Simulation summary

Calculations on Al16 Os7 Sc6 (Fm$\bar{3}$m) (partner: Cu(111), face: (1 1 0)) with r2SCAN yield a work of adhesion W$_{ad}$ on Cu(111) (r2SCAN) of 2.81 J/m2 and a wetting ratio with the copper (111) surface calculated using the r²SCAN meta-GGA of 0.896. Calculations on C3 Hf2 Zr1 (P$\bar{3}$m1) with r2SCAN yield a work of adhesion W$_{ad}$ on Cu(111) (r2SCAN) of 2.05 J/m2.